When the (11-20) surface plane of 4H-ZnS (d_slab = 5.7 Å) is calculated with DFT-PBEsol, the E_vac − E_CBM is 3.48 eV. In the lab, ZnS (zincblende, F-43m) shows an electron affinity of 3.9 eV. We ran PBE+D3(BJ) on the (100) surface plane of In2SeS (#31) (d_slab = 8.2 Å) and found that its E_vac − E_CBM is 4.39 eV. When a neutral O vacancy in a sheet of H2CdO2 (35-atom cell) is calculated with PBE0@PBE (remark: doubtful), the E_vac − E_CBM is 1.15 eV. When the (001) surface plane of GeSiO4 (#5) (d_slab = 19.0 Å) is calculated with DFT-PBE, the E_vac − E_CBM is 5.41 eV. We ran DFT-PBEsol on the (110) surface plane of thortveitite (Sc2Si2O7) (#12) (d_slab = 10.2 Å) and found that its E_vac − E_CBM is 3.03 eV. When the (11-20) surface plane of In3Al2P5 (#160) (d_slab = 4.0 Å) is calculated with DFT-PBE, the E_vac − E_CBM is 3.53 eV. When a two-dimensional structure of GeBi2Te4 (#166) (2-layer stack) is calculated with rVV10, the E_vac − E_CBM is 4.46 eV. We ran PBE+D3(BJ) on a sheet of HfSnS4 (C2/m) (2 layers) and found that its E_vac − E_CBM is 6.20 eV. We ran r²SCAN+rVV10 on a two-dimensional structure of PbSn3O4 (#38) (1-layer-thick film) (remark: doubtful) and found that its E_vac − E_CBM is 2.80 eV. We ran PBE+D3(BJ) on a two-dimensional structure of Ga4SeS3 (#8) (3-layer stack) (remark: doubtful) and found that its E_vac − E_CBM is 4.33 eV. When the (110) surface plane of zinc-blende AlAs (d_slab = 12.0 Å) is calculated with HSE06@PBE, the E_vac − E_CBM is 4.03 eV. In the lab, AlAs (F-43m) shows an electron affinity of 3.5 eV (approximate value). When the (11-20) surface plane of Ga2AsSb (#156) (d_slab = 4.2 Å) is calculated with DFT-PBEsol, the E_vac − E_CBM is 3.83 eV. We ran DFT (LDA) on the (001) surface plane of rutile TiO2 (d_slab = 5.9 Å) and found that its E_vac − E_CBM is 4.56 eV. In experiments on TiO2 (rutile, P42/mnm), the electron affinity is 3.9 eV (approximate). We ran DFT-PBEsol on the (100) surface plane of BiSbSe3 (#62) (d_slab = 11.6 Å) and found that its E_vac − E_CBM is 4.34 eV. We ran HSE06@PBE on a two-dimensional structure of InGaSSe (#160) (1-layer-thick film) and found that its E_vac − E_CBM is 4.22 eV. We ran HSE06@PBE on the (11-20) surface plane of CdZnSeTe (#156) (d_slab = 6.5 Å) and found that its E_vac − E_CBM is 3.65 eV. We ran DFT-PBE on the (001) surface plane of B1 AlN (d_slab = 4.0 Å) and found that its E_vac − E_CBM is 1.75 eV. Measurements on AlN (wurtzite, P63mc) find an electron affinity of 1.9 eV (298 K). When the (111) surface plane of cubic Rb2S (d_slab = 18.1 Å) is calculated with DFT-PBE, the E_vac − E_CBM is 1.11 eV. We ran DFT-PBEsol on the (010) surface plane of BeHgZnTe3 (#8) (d_slab = 8.5 Å) and found that its E_vac − E_CBM is 3.58 eV. We ran DFT (LDA) on the (100) surface plane of HfO2 (#29) (d_slab = 7.9 Å) and found that its E_vac − E_CBM is 3.57 eV. Experiment gives HfO2 (phase not stated) an electron affinity of 2.7 eV. We ran DFT-PBE on the (001) surface of α-cristobalite SiO2 (P43212) (5.3 Å film) and found that its E_vac − E_CBM is 4.59 eV. In experiments on SiO2 (amorphous), the electron affinity is 0.9 eV (300 K, approximate). We ran DFT (LDA) on a sheet of GaSe (P-6m2) (4 layers) and found that its E_vac − E_CBM is 4.47 eV. In the lab, GaSe (phase not stated) shows an electron affinity of 3.35 eV. We ran DFT-PBEsol on a two-dimensional structure of Ge3Sb6SeS2Te9 (remark: doubtful) and found that its E_vac − E_CBM is 4.75 eV. We ran HSE06@PBE on the (001) surface plane of zincospiroffite (Zn2Te3O8) (d_slab = 11.5 Å) and found that its E_vac − E_CBM is 2.22 eV.